{"compound": "Al2In4AsPSb4", "space_group": "C2, #5", "method": "AM05", "remark": "doubtful: it includes the strain energy of another functional's geometry", "formation enthalpy [eV/atom]": -0.12}
{"compound": "Rh2Ir2Fe", "space_group": "Cm, #8", "method": "PET-OMat-S (machine-learned potential)", "remark": "not the ground state", "formation enthalpy [eV/atom]": -0.05}